First-principles data

1. Br₂S₂Ta in P1̄: r2SCAN+rVV10 layer electron affinity 3.76 eV, layer thickness between outermost nuclei 4.07 Å, layer strain when freed 0.0 %, layer spacing in the crystal 6.54 Å, shortest contact between layers 3.62 Å
2. Co₂O₁₁Se₂V₂ in P2₁/m: r2SCAN+U net magnetic moment 0.00 μB/atom
3. InNbO4 in C2/m, (001) surface, ending in O over O and InO, from the bulk band edges: DFT-r2SCAN ionization energy 6.93 eV
4. α-Sb₂Te₃: r2SCAN+rVV10 formation energy -0.13 eV/atom; vs experiment: formation enthalpy -0.117 eV/atom (rhombohedral, 298 K)